1. Sr$_2$CoRhO$_6$ [P$\bar{1}$]: r2SCAN+U volume 12.2 Å³/atom
2. Rb$_2$Ba$_2$BiI$_3$ [R$\bar{3}$m]: r2SCAN+rVV10 volume 47.3 Å³/atom